Formula	Symmetry	Functional	Volume [A^3/atom]
Hf2NS	P63/mmc	PBEsol	14.0